Simulation summary

NbWSSe$_3$ (P3m1, #156) was studied in rVV10, where its incompressibility equals 51 GPa.
Within r²SCAN+rVV10, BaPb$_5$Sr$_2$Ta$_4$O$_{18}$ (P$\bar{6}$, #174) is found to have an E$_{form}$ of -2.59 eV atom⁻¹.
Within PET-OMat-S+D3(BJ) (machine-learned potential), Sr$_2$CrNbO$_6$ (C2/m, #12) (uniaxial strain ∥ [010]: +2%) (remark: not the ground state) is found to have an average volume per atom of 12.7 A^3/atom.
AgMnInTe$_3$ (P1, #1) was studied in DFT-r2SCAN, where its E$_{form}$ equals -0.44 eV atom⁻¹.